Calculated properties

HSE06 predicts that CuBe₂GaTe₄ in I4̄2m, no. 121 has a static dielectric constant ε0 of 9.6.
PBEsol predicts that Rb2SiF6 in P-3m1 has a static dielectric constant ε0 of 7.0.
r2SCAN gives cubic K₂LiAlF₆ in Fm3̄m, no. 225 a static dielectric constant ε0 of 6.9.
r2SCAN predicts that Ba₂BiScO₆ in Fm3̄m, no. 225 has a static dielectric constant ε0 of 26.8.